Cd4SeS3 (Cmmm) | HSE06 | calculated energy gap 0.76 eV
Ag2 Ba2 O2 Te2 Zn1 (I4/mmm) | M08-HX | calculated energy gap 3.91 eV
Ti₃AlN₂ MAX phase | PBEsol+SOC | calculated energy gap 0.00 eV
Co2 Mg1 Sn1 (P4/mmm) | PBEsol+DMFT | calculated energy gap 0.00 eV
Ag2 La1 Pb2 (I4/mmm) | SG4 | calculated energy gap 0.00 eV
Ag6 Au2 Mn1 (P1̄) | HSE06 | calculated energy gap 0.00 eV
Fe1 Lu1 N1 O1 (P4/mmm), spins up-down-up-down | HSE06 (remark: doubtful) | calculated energy gap 1.27 eV
Cs2 Ni1 O6 Te1 (P3̄m1), at 16 GPa | HSE06 | calculated energy gap 3.24 eV